{"compound": "Ag4CuInSn2", "space_group": "Pm", "method": "PET-OMat-S (machine-learned potential)", "isotropic shear modulus μ (Hill approximation) [GPa]": 12.75, "VRH-averaged elastic modulus E [GPa]": 35.81, "polycrystalline Poisson's ratio ν (Hill average)": 0.404, "longitudinal sound velocity vl (polycrystalline) [km/s]": 3.002, "transverse acoustic velocity vT in polycrystalline form [km/s]": 1.205, "θD from elastic constants [K]": 149.6}
{"compound": "GeSi2N4", "space_group": "P21/m", "system": "uniaxial [010] strain of -1%", "method": "GFN1-xTB (tight binding)", "theoretical bandgap energy [eV]": 3.68}
{"compound": "rhombohedral barium titanate", "system": "(0001) plane strained biaxially by +1%", "method": "GLLB-SC", "theoretical bandgap energy [eV]": 4.49, "measured": "BaTiO3 (perovskite): band gap 3.2 eV (approximate, undoped)"}
{"compound": "skutterudite rhodium triantimonide", "system": "(001) plane strained biaxially by +2.4%, remaining dimensions unchanged", "method": "revTPSS", "strain energy per atom [meV per atom]": 20.30, "mean in-plane normal stress in the tension-positive convention [GPa]": 5.154}
{"compound": "Al7InN8", "space_group": "Cm", "system": "uniaxial [100] strain of +0.8%", "method": "PBEsol", "longest In–neighbour distance in the first coordination sphere [Å]": 2.142, "mean lateral strain ε_lat [%]": -0.185}
{"compound": "Zn2MgO3", "space_group": "C222", "method": "PBE", "formation energy per atom [eV atom⁻¹]": -1.84}
{"compound": "CrPtO2", "space_group": "C2/m", "method": "LDA", "remark": "doubtful: it includes the strain energy of another functional's geometry", "formation energy per atom [eV atom⁻¹]": -1.64}
{"compound": "K2BiAsSnS6", "space_group": "P3", "system": "+2% biaxial strain in the (0001) plane", "method": "rSCAN", "theoretical minimum vertical band gap [eV]": 1.640}
{"compound": "α-manganese telluride", "method": "LDA", "remark": "doubtful", "electronic DOS in a window of about ±0.2 eV centered on the Fermi energy [states/eV per atom]": 0.281}
{"compound": "AlAuNI", "space_group": "R3m", "method": "LDA", "remark": "doubtful: it relaxed to a cell whose proportions differ from the given one's by over 8%", "electronic DOS in a window of about ±0.2 eV centered on the Fermi energy [states/eV per atom]": 0.408, "average electron speed at the Fermi level [10⁵ m/s]": 5.568}
{"compound": "HgCd2BeS4", "space_group": "Pmm2", "method": "HSE06@PBE", "theoretical bandgap energy [eV]": 1.91}
{"compound": "AlB3N4", "space_group": "Pmm2", "system": "under 2 GPa", "method": "PBE0@PBE", "theoretical bandgap energy [eV]": 4.37}
{"compound": "Mo2NbSe4", "space_group": "C2/m", "method": "PBEsol", "length of lattice vector a [Å]": 13.74, "b-axis length [Å]": 3.239, "c [Å]": 6.273, "theoretical density [g cm⁻³]": 7.804, "average nearest-neighbor distance [Å]": 2.540, "β (conventional cell) [°]": 113.7}
{"compound": "Cu7InO4", "space_group": "P2/m", "system": "uniaxial [001] strain of +1%", "method": "PBEsol", "strain energy per atom [meV per atom]": 0.206, "tension-positive uniaxial stress [GPa]": 0.455}
{"compound": "CsH2SbO4", "space_group": "P21", "system": "(001) plane strained biaxially by -2.25%, remaining dimensions unchanged", "method": "HSE06@PBE", "theoretical minimum vertical band gap [eV]": 4.619}
{"compound": "Cu2AsBr", "space_group": "R3m", "method": "PBEsol", "volume per atom [Å³/atom]": 19.7}